{"compound": "cubic metallic rhodium(111) surface", "space_group": "Fm-3m", "system": "thickness t = 8.9 Å", "method": "r2SCAN", "surface formation energy [J m⁻²]": 2.19}
{"compound": "orthorhombic CuNi2Ir(110) surface", "space_group": "Pmmm", "system": "thickness t = 8.5 Å", "method": "optB86b-vdW", "total magnetic moment per atom [Bohr magnetons per atom]": 0.24}
{"compound": "α-germanium monotelluride", "system": "neutral Vac_{Te} defect, biaxially strained by +1.6% in the (0001) plane, supercell of 32 atoms, germanium-rich", "method": "vdW-DF", "remark": "doubtful: it includes the strain energy of another functional's geometry", "formation enthalpy [eV]": 1.34}
{"compound": "trigonal Cu3Pt2Ir", "space_group": "P3m1", "system": "Ga_{Pt} defect (next to 6 Cu and 6 Pt), with 12.5% gallium", "method": "PBE", "unit-cell edge length a [angstrom]": 2.706, "c-axis lattice parameter [angstrom]": 13.12, "average distance from the dopant site to its 12 nearest neighbors [angstrom]": 2.698, "relative variation of the volume per atom [%]": -0.466}
{"compound": "monoclinic ordered Hf0.75Ti0.25S2", "space_group": "P2/m", "system": "free-standing 2D crystal, 1 layer thick", "method": "HSE06", "ionization potential [eV]": 6.79}
{"compound": "MgZnO2", "space_group": "P3m1", "system": "neutral O vacancy (next to 4 Zn), 32-atom cell, from the pure elements", "method": "RPBE+D4", "formation enthalpy [eV]": 3.85}
{"compound": "trigonal MgCdSTe(11-20) surface", "space_group": "P3m1", "system": "thickness t = 4.3 Å", "method": "PBEsol", "ionization potential [eV]": 6.11}
{"compound": "monoclinic Nb2TaP3", "space_group": "C2", "system": "Mo_{Nb} defect (site 1 of 3), with 25% molybdenum", "method": "r2SCAN", "theoretical energy of the lowest unoccupied state relative to the highest occupied state [eV]": 0.000}